compound	space group	case	method	remark	result
rhombohedral CdAuAlS4	R3m, rhombohedral	-	DFT (PBE)	-	atomic volume 22 Å³ per atom
orthorhombic GaAlSe3	Pmn21, orthorhombic	-	DFT (PBE)	-	me* 0.18 m0
rhombohedral Cd5STe4	R3m, rhombohedral	-	DFT (PBEsol)	-	atomic volume 32 Å³ per atom
hexagonal AlBN2	P-6m2, hexagonal	-	optB86b-vdW	-	theoretical band-gap energy 2.2 eV
trigonal InGaP2	P3m1, trigonal	+3% [11-20] uniaxial strain	PET-OMat-S (machine-learned potential)	-	strain energy Es 5.998 meV per atom; uniaxial normal stress (compression negative) 2.680 GPa
trigonal Pb6O	P-31c, trigonal	-	DFT (PBE)	-	average DOS within approximately ±0.4 eV of the Fermi level 0.471 states/eV per atom
monoclinic HfZrN2	C2/m, monoclinic	C2/m-type order, 58% pairs of dissimilar atoms	DFT (PBE)	-	theoretical band-gap energy 0.0 eV
trigonal TaMo3N4	P-3m1, trigonal	-	PET-OMat-S (machine-learned potential)	without LO-TO splitting	highest phonon wavenumber at q = 0 (without LO–TO splitting) 590 1/cm
orthorhombic BaSnZr2O6	Amm2, orthorhombic	-	MACE-MPA-0 (machine-learned potential)	-	lowest q = 0 optical phonon frequency ν_opt (minus sign if imaginary) -86.65 1/cm
monoclinic Sn4SSeTe2	C2/m, monoclinic	-	SevenNet-0 (machine-learned potential)	-	ΔEf -0.4 eV/atom
LaYAl2O6	I-42m	-1.5% uniaxial strain along [001]	DFT (PBEsol)	-	me* 0.63 m0
monoclinic Sc3YIn2N6	C2/m, monoclinic	-	DFT (PBE)	-	theoretical band-gap energy 0.7 eV
hexagonal HfWN2	P-6m2, hexagonal	+2.4% [0001] uniaxial strain, lateral dimensions fixed	DFT (PBEsol)	-	average DOS within approximately ±0.2 eV of the Fermi level 0.133 states/eV per atom; strain energy Es 11.12 meV per atom; uniaxial normal stress (compression negative) 14.22 GPa; mean Fermi speed 2.793 10⁵ m/s
orthorhombic Sr2ZrTiO6	Amm2, orthorhombic	-	r2SCAN meta-GGA	-	atomic volume 13 Å³ per atom
tetragonal Sn2CdZnO4	P4/mmm, tetragonal	-	optB88-vdW	-	average DOS within approximately ±0.2 eV of the Fermi level 0.182 states/eV per atom
tetragonal PZT 50/50	P4/mmm, tetragonal	-	mBJ	doubtful	me* 1.03 m0